Computed values

compound & symmetry & functional & remark & intrinsic charge-carrier density (n_i, 300 K) [cm^-3] & intrinsic charge-carrier density (n_i, 600 K) [cm^-3] & intrinsic charge-carrier density (n_i, 900 K) [cm^-3] \\
\hline
Ba2SrIn2As4 & C2/m & r2SCAN + SOC & The undoped crystal's own electrons and holes change the coefficient by 10 μV/K or more up to 10¹⁸ per cm³ at 600 K and up to 10¹⁹ at 900 K, and the second set's often at heavier doping and lower temperature too. Those values, of which some even have their sign reversed, hang on the gap, and on giving electrons and holes the same relaxation time. r2SCAN usually makes a gap too narrow. HSE06 gives these bands a gap of 0.73 eV & 2.1e+15 & 6.3e+17 & 5.9e+18 \\